Calculated properties

compound, symmetry, system, functional, remark, result
α-cristobalite SiO2(101) with 4.9 single silanols per nm², -, "band of the rock of CH2 bonded to two C (mixed with the rock of CH3 bonded to C; one mode per cell) at the reacting site after the step O-H* + Ru(EtCp)(dmpd) → O-Ru(EtCp)* + Hdmpd (dmpd = 2,4-dimethylpentadienyl), 1.6 nm² cell", rev-vdW-DF2, not checked against measurements; the product may have lower forms, "infrared intensity I_⊥ (per cell, field perpendicular to the surface plane) 3.8 km/mol"
clean Ir(111), -, "C atom (bonded to 3 H and N; one of 2 alike) of intact adsorbed SiMe3(NMe2), areal coverage of 0.98 per square nanometer", PBEsol ΔSCF on r2SCAN+rVV10 geometries, "its lab check passed, but had no case like this", "C 1s core-level binding energy (CLBE, Fermi-level reference, aligned to one measured peak) 285.03 eV"
Lu2Mo2C3, C2/m, "r2SCAN structure, axes b < c < a", LAK + Boltzmann transport with a constant mean free path, the same calculation in r2SCAN missed its lab check; the mean Hall coefficient's sign depends on the scattering that is assumed; so anisotropic that a polycrystal's value can lie far from the mean, direction-averaged ordinary low-field Hall coefficient R_H at 295 K (negative for electrons) 1.47 ×10⁻¹⁰ m³/C
gas-phase dissociative ionization e⁻ + SiH2(SMe2) → SiH(SMe2) + H⁺ + 2 e⁻, -, -, PBE0-D3(BJ)//ωB97X-D3(BJ), not checked against measurements, reaction threshold energy from thermochemistry at 0 K 16.73 eV
cluster of 6 Au atoms on freestanding single-layer MoS2 with one S vacancy per 16 top-layer S sites, -, "putative global minimum, unreacted with the surface", GGA-PBEsol, the same calculation in r2SCAN+rVV10 missed its lab check; each separated part has a vacancy of its own, E_b/n relative to isolated adatoms (positive = attractive) -0.48 eV; detachment energy of one atom to an isolated adatom -0.75 eV; energy cost of dividing into two surface-bound clusters with 4 and 2 atoms -0.18 eV; energy cost of dividing into two surface-bound clusters with 3 and 3 atoms -0.18 eV
cubic Y2O3, Ia-3, "K on Y's site, on the 8a site with 6 O neighbours at a mean 2.28 Å, in the growth that favours it most, with chemical potentials relative to the elements of -1.83 eV for K and -8.04 eV for Y", r2SCAN with HSE06 band edges + a polaron self-interaction correction, not checked against measurements, formation energy in the -1 charge state with the Fermi level at the valence band maximum 4.88 eV
B1 MgO, -, "vacant oxygen site (VO), most favourable atomic arrangement for each defect charge", HSE, not checked against measurements, "change in defect formation energy at -1.5% volumetric strain under hydrostatic deformation, charge state 0 32 meV; change in defect formation energy at +1.5% volumetric strain under hydrostatic deformation, charge state 0 -36 meV; change in defect formation energy at -2% biaxial strain in the (001) plane for charge state 0 44 meV; change in defect formation energy at +2% biaxial strain in the (001) plane for charge state 0 -80 meV; ΔE_f (q = 0) at -1% strain under uniaxial stress along [110] 13 meV; ΔE_f (q = 0) at +1% strain under uniaxial stress along [110] -16 meV"
cubic Ge, Fd-3m, "Cr interstitial at the (111) intrinsic stacking fault, net charge +1 e", HSE06 on r2SCAN geometries (VASP), not checked against measurements, "segregation energy for the most stable site in the planar fault, with negative values meaning binding -0.127 eV"
bare NiAl(110), -, "C atom (bonded to O and Co, and to Ni of the surface) of intact adsorbed Co(CO)3(NO), coverage 1.08 per nm²", r2SCAN ΔSCF on r2SCAN+rVV10 geometries, "its lab check passed, but had no case like this", "C 1s core-level binding energy (CLBE, Fermi-level reference, aligned to one measured peak) 285.75 eV"
reaction Si2H6* + Cl* → SiH3SiH2* + HCl* on Mo/Si-terminated tetragonal MoSi2(110), -, -, harmonic transition-state theory on RPBE//rev-vdW-DF2, an adsorbate has partly split, "common logarithm of the rate constant of the forward reaction in s⁻¹ per site, at 200 °C and unit coverages 1.1; common logarithm of the rate constant of the forward reaction in s⁻¹ per site, at 300 °C and unit coverages 3.2; common logarithm of the rate constant of the forward reaction in s⁻¹ per site, at 400 °C and unit coverages 4.6; log10(k_rev/s⁻¹) at 300 °C, per site at unit coverages 10.6"
asymmetric 44.4° grain boundary (1 -11 5)/(-1 -1 1) (Σ21) in CsCl-type IrAl, -, -, PBEsol + SOC + Landauer transport, the same calculation in r2SCAN missed its lab check on pure metals' clean boundaries; a form of nearly equal energy has another resistance; may not be converged, RA 7.22 fΩ m²; mean probability of electron backscattering at the interface 68.8 %; Landauer G/A 0.09534 ×10¹⁵ S/m²
clean W(110), -, "reaction [C6H5N]H* + HfCp2Me2 → [C6H5N]Hf(C5H5)2Me* + CH4 (HfCp2Me2 = bis(cyclopentadienyl)dimethylhafnium) at a full inhibitor layer of aniline (bound by aniline → C6H6N* + ½ H2; 2.0 per nm²), supercell area 1.48 nm², p_gas = 10 Pa", transition-state theory on optB88-vdW//r2SCAN+rVV10, not checked against measurements; with estimated vibrations, "log10 of the net turnover frequency in s⁻¹ at 150 °C, neglecting competing reactions -0.4; log10 of the net turnover frequency in s⁻¹ at 250 °C, neglecting competing reactions -1.1; log10 of the net turnover frequency in s⁻¹ at 350 °C, neglecting competing reactions -1.5"